Computed values

tetragonal MoSi2 (I4/mmm), freestanding 1.19-nm-thick (101)-oriented thin film, 12 atomic layers, both faces Si-terminated and cut 0.99 Å above the next Mo layer, with 7.4 F atoms/nm² adsorbed in an ordered layer on the top face | PBEsol on rescaled r²SCAN geometries (remark: not checked against measurements) | adsorption energy per F atom (against ½ F2, negative if bound, without zero-point energy): -4.00 eV